{"compound": "Janus SSeSn", "space_group": "P3m1", "system": "under uniaxial strain of +1.2% in the [11-20] direction", "method": "PBE+D3(BJ)", "remark": "doubtful", "εs": 18.7}
{"compound": "AsBaBrPb", "space_group": "Pmm2", "method": "TPSS", "E_f [eV/atom]": -0.85}
{"compound": "BaCaO6Ta2", "space_group": "P4/mmm", "system": "at 10 GPa", "method": "GGA-PBEsol", "average volume per atom [Å³/atom]": 12.5}
{"compound": "Si11Sn", "space_group": "C222", "method": "GGA-PBEsol", "DOS near EF (about ±0.4 eV) [states/eV per atom]": 0.364}
{"compound": "beta-NaS", "space_group": "P63/mmc", "system": "+3% biaxial strain in the (0001) plane", "method": "PBE+D3(BJ)", "average electron effective mass [m_e]": 0.64}
{"compound": "C6GeSi5", "space_group": "P3m1", "system": "under uniaxial strain of -3% in the [11-20] direction", "method": "GGA-PBE", "calculated band gap [eV]": 1.50}
{"compound": "Mn2PdPt", "space_group": "Pmmm", "system": "under uniaxial strain of +1.2% in the [100] direction", "method": "GGA-PBEsol", "remark": "doubtful: the run may have ended in a false, metastable or unconverged electronic or spin state", "DOS near EF (about ±0.4 eV) [states/eV per atom]": 0.551}
{"compound": "Ag3Cl4Cu", "space_group": "P-43m", "method": "B3LYP", "calculated band gap [eV]": 1.79}